With HSE06-D3(BJ)//r2SCAN+rVV10, we obtain for the reaction PCl3(g) → PCl2* + Cl* (dissociative adsorption) at the two atoms of one dimer (bare Si and bare Si) on Cl-terminated Si(001)-2×1 (except at the reaction site) (2.36 nm² cell) (remark: its k-points omit Γ, so the gap may be too wide) a calculated E_gap (thin slab, incl. surface states, before reaction) of 1.56 eV, a top of the slab's occupied states referenced to vacuum before the step of -6.31 eV, a vacuum-referenced LUMO level of the slab prior to the reaction of -4.75 eV, a calculated energy gap of the thin slab including surface states at the reaction's saddle point of 1.51 eV and a calculated final-state thin-slab band gap (products adsorbed, surface states included) of 2.28 eV.